Crystal & Symmetry & System & Method & Surface energy σ [J/m2] \\
\hline
Ge3SSeTe(11-20) & P3m1 & 4.0 Å thin film & PBEsol & 0.2 \\